[one-shot HSE06 on r²SCAN+rVV10 orbitals and geometries] substrate-free ZrO₂ film with a thickness of 8 cation layers, cut parallel to the (101) plane of the polar Pca21 crystal, biaxially strained by +1.5%, positive and negative faces capped with OH⁻ and H⁺ respectively, 1 of each per 38 Å² cell, polar axis [001] (remark: not checked against measurements; the bare film is only metastable): H₂O adsorption energy per pair of charges placed on the faces, relative to the clean slab (negative if exothermic) = -2.757 eV
[PBEsol on r²SCAN+rVV10 geometries] free-standing Hf₀.₅Zr₀.₅O₂ slab (parent phase: tetragonal P42/nmc, orientation: (101), cation layers: 5), cations ordered in alternating Hf and Zr planes, 1 HCl added to each face of the 45 Å² surface cell, Miller indices for a 3.6 × 3.6 × 5.2 Å cell (remark: not checked against measurements; the bare film is only metastable): average adsorption energy E_ads per HCl molecule, referenced to the clean slab (negative if favourable) = -1.921 eV
[r²SCAN on r²SCAN+rVV10 geometries] free-standing HfO₂ slab (parent phase: tetragonal P42/nmc, orientation: (001), cation layers: 2), indexed with a = 3.6 Å, b = 3.6 Å, c = 5.2 Å, coverage of 2 H₂O per 25 Å² on each surface (remark: the same calculation in r2SCAN+rVV10 missed its lab check; it may have no barrier to the lower form; the bare film was held to its symmetry; only metastable): average adsorption energy E_ads per H₂O molecule, referenced to the clean slab (negative if favourable) = -1.098 eV